Computed values

We ran LDA on a (001)-oriented surface of Ag2PO4 [#70] (11.8 Å thin film) (remark: doubtful: it includes the strain energy of another functional's geometry) and found that its specific surface energy is 0.95 J/m².
We ran HSE06 on In2GaAsSb2 [F222] and found that its calculated bandgap energy is 0.00 eV.
We ran BEEF-vdW on the point defect Rh(Zn) (q = 0) in Ca2Rh3Zn [#166] (24-atom simulation cell) and found that its density of electronic states g(E) within roughly 0.4 eV on either side of the Fermi level is 0.761 states/eV per atom.
We ran MACE-MPA-0 (machine-learned potential) on the (111) surface of Cs2ThCl6 [Fm-3m] (18.5 Å film) and found that its specific surface energy is 0.05 J/m².